According to GGA-PBEsol, neutral Fe on the Mn site in FeMn (No. 221) (iron-rich, 32 atoms/cell) has a formation energy E<sub>f</sub> of 0.09 eV.
According to GGA-PBE, ordered Mg<sub>0.4</sub>Zn<sub>0.6</sub>O (No. 12) has a formation energy per atom of -1.87 eV atom⁻¹.
According to r²SCAN+D3(BJ), a neutral Nb-on-Mo antisite (next to 3 S and 3 Se) in NbMo3S4Se4 (Pm) (24-atom cell, from the pure elements) has a formation energy E<sub>f</sub> of -0.59 eV.
According to r²SCAN, W<sub>3</sub>MoS<sub>2</sub>O<sub>6</sub> (No. 8) has a m<sub>h</sub>* (harmonic average over directions) of 0.648 m_e.
According to GGA-PBE, an Au-on-Pb substitution (site 2 of 2) in Pb<sub>3</sub>SnTe<sub>4</sub> (No. 123) (1 out of 12) (remark: doubtful: it includes the strain energy of another functional's geometry) has an energy of substitution of 1.67 eV.
According to PET-OMat-S (machine-learned potential), the Sc<sub>3</sub>InAlN<sub>5</sub>(010) surface (No. 44) (6.7 Å thick layer) has a surface formation energy of 0.93 J m⁻².
At the revPBE+D3(BJ) level, a two-dimensional (2D) nanosheet of beta-PbO (No. 57) (2-layer slab) shows an ionization potential of 4.55 eV.
According to PBE+D3(BJ), a two-dimensional (2D) nanosheet of CuSbPCl (No. 156) (3-layer slab) has an energy of cleavage of 0.86 J m⁻².
At the GGA-PBE level, the AgBiS(010) surface (No. 62) (4.4 Å thick layer) shows a mean nearest-neighbour (NN) spacing of 2.458 Å, a slab thickness between the outermost nuclei of 3.209 Å and a smallest interatomic separation of 2.371 Å.
At the TPSS level, the alpha-B(0001) surface (4.2 Å thick layer) shows a theoretical energy band gap of 0.00 eV. Experimentally, bulk B (phase not stated) has a band gap of 1.56 eV (indirect, extrapolated to 0 K, optical absorption).
According to GGA-PBEsol, ZrSn<sub>2</sub>GeO<sub>8</sub> (No. 82) has a crystal density of 6.748 g/cm3, a mean nearest-neighbour (NN) spacing of 1.935 Å, an a-axis length of 4.980 Å, a unit-cell edge length c of 10.50 Å, a mean bond length at the Zr site for 4-fold coordination of 2.074 Å and a mean bond length at the Sn site for 4-fold coordination of 2.086 Å.
According to GGA-PBE, a neutral vacancy on the Ga sublattice in a sheet of InGa<sub>2</sub>Al<sub>3</sub>Te<sub>6</sub> (36-atom host supercell) has a thickness between the outermost atoms of 5.525 Å, an avg. 1NN radial relaxation around the defect (+ outward, − inward) of -0.704 Å and a largest displacement magnitude among host-lattice atoms of 2.416 Å.
At the GGA-PBEsol level, an I-on-Te substitution (site 2 of 2) in Ba<sub>2</sub>GeSe<sub>2</sub>Te<sub>2</sub> (No. 11) (1 out of 8) shows an energy of substitution of -0.59 eV.
According to WC, MgZnO2 (P4/mmm) has an average volume per atom of 9.6 Å3/atom.
According to WC, the Fe(111) surface (No. 225) (11.8 Å thick layer) (remark: doubtful) has a work function φ of 5.29 eV. When Fe (bcc, Im-3m) is measured, the work function is 4.81 eV (single crystal, (111) face, photoemission).
According to r²SCAN, the (11-20) surface of WC-type NbN (P-6m2) (7.4 Å film) (remark: doubtful: it includes the strain energy of another functional's geometry) has a surface formation energy of 3.15 J m⁻².